crystal & symmetry & theory & theoretical E$_{g}$ [eV] & observed \\
\hline
CuGa3As2Te2 & C2 & hybrid DFT (HSE06) & 0.99 & - \\
Ga$_{2}$SiTe & I-42d, tetragonal & HSE06+D3 & 1.38 & - \\
lithium tin selenide (Li$_{2}$SnSe$_{3}$) & Cc, monoclinic & DD-RSH-CAM with spin-orbit coupling & 2.80 & - \\
Cu$_{2}$Ga$_{2}$Te$_{3}$S & C2, monoclinic & HSEsol & 1.49 & - \\
Cu2ZnIn2S5 & C222 & HSE06+D3 & 1.62 & - \\
BaSCl & Immm, orthorhombic & hybrid DFT (HSE06) & 3.43 & - \\
AgAlSiTe$_{4}$ & I-4, tetragonal & r²SCAN+rVV10 & 1.37 & - \\
cadmium selenide (CdSe) & P6$_{3}$mc, hexagonal & an optimally tuned hybrid with spin-orbit coupling & 1.92 & CdSe (phase not stated): band gap 1.74 eV (direct, approximate) \\
hexagonal Y$_{2}$O$_{2}$S & - & an optimally tuned hybrid with spin-orbit coupling & 4.92 & band gap 4.7 eV \\
Cu$_{3}$Ga$_{3}$Te$_{4}$Se$_{2}$ & C2, monoclinic & hybrid DFT (HSE06) & 1.31 & - \\
barium zirconium oxide (BaZrO$_{3}$) & I4/mcm, tetragonal & hybrid DFT (HSE06) & 4.70 & BaZrO3 (cubic perovskite, Pm-3m): band gap 5.3 eV \\
cesium barium chloride (Cs$_{6}$BaCl$_{8}$) & Fm-3m, cubic & hybrid DFT (HSE06) & 6.19 & - \\